Computed values

At the HSE06+D3 level, BeAl2Te4 (I-42m) shows an E_form of -0.5 eV/atom.
At the PBE level, Ba7Al10 (R-3m) shows an E_form of -0.2 eV/atom.
At the r2SCAN+rVV10 level, SrY2IrPt (Pmmn) shows an E_form of -0.8 eV/atom.
As measured, TiTe2 (P-3m1) has a formation enthalpy of -50.9 kcal/mol. At the r2SCAN+D4 level, TiTe2 (P63mc) shows an E_form of -0.8 eV/atom.